Formula; System; Method; Remark; Quadrupole coupling C_Q of ⁷¹Ga [MHz]
amorphous oxide of Ga and Zn in the atomic ratio 1:1; "Ga atom (bonded to 5 O; 3.33 Å from the defect) at an O vacancy with one H 2.5 Å away (charge -1; as H on metal; the missing O was bonded to 1 Ga and 2 Zn; the metals nearest to the vacant site are Ga at 1.6 Å, Zn at 1.7 Å, Zn at 2.2 Å, Ga at 2.9 Å and Ga at 3.3 Å)"; LAK on r²SCAN geometries; "such values missed their lab check; a learned potential made the glass; metals trap two of the electrons"; -14.1
amorphous indium gallium zinc oxide with an atomic ratio of In:Ga:Zn = 2:1:3; "Ga atom (bonded to 4 O; 3.15 Å from the defect) at interstitial H (charge -1; as a hydroxyl; nearest metals Zn at 2.5 Å, Ga at 2.7 Å, Zn at 2.7 Å, In at 2.9 Å and In at 2.9 Å)"; HSE06 on r²SCAN geometries; "such values missed their lab check; a learned potential made the glass; it may ionize in a larger cell; metals trap two of the electrons, and in HSE06 such forms are almost never as stable as charge +1; includes a lasting rearrangement of the glass"; -15.2